Simulation summary

Compound	Case	Method	Remark	E_seg at the most stable site (reference: most stable site in bulk Mo, negative = bound) [eV]
Ni at the Σ11 (113)[1-10] symmetric tilt grain boundary in bcc Mo	1.01 solute atoms per nm²	r2SCAN meta-GGA	this method missed its lab check	-1.53